Computed values

the (010) monoclinic AlAsCa₂Ge surface [P2₁/m] (film thickness 12.7 Å) was studied in HSE06, where its calculated minimum vertical band gap equals 1.008 eV.

A (100) film of Fr2SnI4 (about 12 Å thick (on the ordered crystal's own axes), with Cl for the outermost I) was studied in HISS, where its calculated minimum vertical band gap equals 2.379 eV.

the (112̄0) rhombohedral Mg₄SeTe₃ surface [R3m] (film thickness 4.5 Å) was studied in PBEsol+D3(BJ), where its calculated minimum vertical band gap equals 3.241 eV.

Within HSE06, the (112̄0) rhombohedral CdK₂P₂Rb₂ surface [R3̄m] (film thickness 5.8 Å) is found to have a calculated minimum vertical band gap of 0.964 eV.

Within HISS, the (010) monoclinic HgSeTe₄Zn₄ surface [Cm] (film thickness 8.6 Å) is found to have a calculated minimum vertical band gap of 2.645 eV.

Within HISS, the (100) monoclinic InNa₅S₄ surface [P2₁/m] (film thickness 13.4 Å) is found to have a calculated minimum vertical band gap of 3.311 eV.

Within HSEsol, the (010) surface of Cs2Tl3Cl5 [C2/m] (4.6 Å film) is found to have a calculated minimum vertical band gap of 4.863 eV.

the (010) monoclinic Al₂Ga₃N₂P₃ surface [Cm] (film thickness 7.1 Å) was studied in r2SCAN+D4, where its calculated minimum vertical band gap equals 2.095 eV.

The (10-11) surface of WN2 [P6422] (11.9 Å film) was studied in HISS, where its calculated minimum vertical band gap equals 0.886 eV.

An atomically thin sheet of monoclinic As₂S₂Se [P2₁/c] (2 ML) was studied in rMGGAC, where its calculated minimum vertical band gap equals 2.406 eV.

the (010) orthorhombic Au₂Rb₂SeTe surface [Amm2] (film thickness 14.0 Å) was studied in PBEsol (remark: doubtful: the cells may differ in a second way, such as a distortion that only some of them made, so their differences needn't come from the stated change), where its calculated minimum vertical band gap equals 1.788 eV.

Within HSE06, a slab model of the (010) surface of CdSbTl (thickness ≈ 10 Å, In substituted for the outermost Tl) is found to have a calculated minimum vertical band gap of 0.616 eV.